{"compound": "cubic Y3Ru4Ge13", "space_group": "#223", "method": "r2SCAN", "minimum ruthenium–germanium bond distance d_min [Å]": 2.47, "Ge–Ge nearest-neighbor distance [Å]": 2.63, "minimum yttrium–ruthenium bond distance d_min [Å]": 3.18}
{"compound": "hexagonal Fe3Sn2Ge", "space_group": "#191", "method": "r2SCAN", "Fe–Fe nearest-neighbor distance [Å]": 2.56, "minimum iron–germanium bond distance d_min [Å]": 2.56, "minimum iron–tin bond distance d_min [Å]": 2.72}
{"compound": "trigonal Rb3SrZn2F9", "space_group": "#164", "method": "r2SCAN", "minimum zinc–fluorine bond distance d_min [Å]": 2.01, "minimum strontium–fluorine bond distance d_min [Å]": 2.35, "minimum rubidium–fluorine bond distance d_min [Å]": 2.94}
{"compound": "monoclinic La3Rh7Sb4", "space_group": "#12", "method": "r2SCAN", "minimum rhodium–antimony bond distance d_min [Å]": 2.62, "minimum lanthanum–rhodium bond distance d_min [Å]": 2.99, "minimum lanthanum–antimony bond distance d_min [Å]": 3.11}
{"compound": "orthorhombic Y2NpO6", "space_group": "#71", "method": "r2SCAN", "minimum neptunium–oxygen bond distance d_min [Å]": 2.13, "minimum yttrium–oxygen bond distance d_min [Å]": 2.29}
{"compound": "tetragonal SiSe2", "space_group": "#140", "method": "r²SCAN+rVV10", "minimum silicon–selenium bond distance d_min [Å]": 2.28}
{"compound": "monoclinic Am6Mg7H26", "space_group": "#12", "method": "r2SCAN", "minimum magnesium–hydrogen bond distance d_min [Å]": 1.85, "minimum americium–hydrogen bond distance d_min [Å]": 2.31}
{"compound": "hexagonal Ca3CoN3", "space_group": "#176", "method": "r2SCAN", "minimum cobalt–nitrogen bond distance d_min [Å]": 1.82, "minimum calcium–nitrogen bond distance d_min [Å]": 2.42}
{"compound": "cubic Sr6MnO8", "space_group": "#225", "method": "r²SCAN+U", "minimum manganese–oxygen bond distance d_min [Å]": 2.01, "minimum strontium–oxygen bond distance d_min [Å]": 2.50}
{"compound": "orthorhombic Sr2CaSe3", "space_group": "#71", "method": "r²SCAN+rVV10", "minimum calcium–selenium bond distance d_min [Å]": 3.00, "minimum strontium–selenium bond distance d_min [Å]": 3.07}
{"compound": "LaZn2AlSi", "space_group": "Imm2", "method": "r2SCAN", "minimum zinc–silicon bond distance d_min [Å]": 2.43, "minimum zinc–aluminum bond distance d_min [Å]": 2.53, "Zn–Zn nearest-neighbor distance [Å]": 2.53, "minimum lanthanum–silicon bond distance d_min [Å]": 3.20}
{"compound": "rhombohedral Cu3Ni3Te8", "space_group": "#166", "method": "r2SCAN", "minimum copper–tellurium bond distance d_min [Å]": 2.53, "minimum nickel–tellurium bond distance d_min [Å]": 2.59}
{"compound": "monoclinic ordered Na1.5Li0.5TcO3", "space_group": "#12", "method": "r2SCAN", "minimum technetium–oxygen bond distance d_min [Å]": 2.04, "minimum lithium–oxygen bond distance d_min [Å]": 2.14, "minimum sodium–oxygen bond distance d_min [Å]": 2.29}
{"compound": "tetragonal La3Hf2N6", "space_group": "#139", "method": "r2SCAN", "minimum hafnium–nitrogen bond distance d_min [Å]": 2.04, "minimum lanthanum–nitrogen bond distance d_min [Å]": 2.35}
{"compound": "La3Ir3Si7", "space_group": "Amm2", "method": "r2SCAN", "minimum iridium–silicon bond distance d_min [Å]": 2.32, "minimum lanthanum–silicon bond distance d_min [Å]": 3.17}
{"compound": "orthorhombic CsCoPdF6", "space_group": "#74", "method": "r²SCAN+U", "minimum cobalt–fluorine bond distance d_min [Å]": 1.96, "minimum palladium–fluorine bond distance d_min [Å]": 1.97, "minimum cesium–fluorine bond distance d_min [Å]": 3.06}
{"compound": "monoclinic La8PdAl2", "space_group": "#12", "method": "r2SCAN", "minimum lanthanum–palladium bond distance d_min [Å]": 3.07, "La–La nearest-neighbor distance [Å]": 3.18, "minimum lanthanum–aluminum bond distance d_min [Å]": 3.23}
{"compound": "tetragonal YPt2Zn9", "space_group": "#141", "method": "r2SCAN", "Zn–Zn nearest-neighbor distance [Å]": 2.53, "minimum platinum–zinc bond distance d_min [Å]": 2.59, "minimum yttrium–zinc bond distance d_min [Å]": 3.24}
{"compound": "tetragonal La2Cu3GaSn4", "space_group": "#115", "method": "r2SCAN", "minimum copper–tin bond distance d_min [Å]": 2.52, "minimum gallium–tin bond distance d_min [Å]": 2.70, "minimum lanthanum–tin bond distance d_min [Å]": 3.41}
{"compound": "monoclinic Na2Ag2MnCl6", "space_group": "#12", "method": "r²SCAN+U+rVV10", "minimum manganese–chlorine bond distance d_min [Å]": 2.51, "minimum silver–chlorine bond distance d_min [Å]": 2.71, "minimum sodium–chlorine bond distance d_min [Å]": 2.73}
{"compound": "Sr2PbF6", "space_group": "Immm", "method": "r2SCAN", "minimum strontium–fluorine bond distance d_min [Å]": 2.51, "minimum lead–fluorine bond distance d_min [Å]": 2.55}
{"compound": "tetragonal La3Y4", "space_group": "#139", "method": "r2SCAN", "Y–Y nearest-neighbor distance [Å]": 3.62, "minimum lanthanum–yttrium bond distance d_min [Å]": 3.64, "La–La nearest-neighbor distance [Å]": 3.71}
{"compound": "orthorhombic ReCoB", "space_group": "#62", "method": "r2SCAN", "minimum cobalt–boron bond distance d_min [Å]": 2.05, "minimum rhenium–boron bond distance d_min [Å]": 2.34}
{"compound": "orthorhombic Ba2CuSb3", "space_group": "#69", "method": "r²SCAN+rVV10", "minimum copper–antimony bond distance d_min [Å]": 2.50, "minimum barium–antimony bond distance d_min [Å]": 3.52}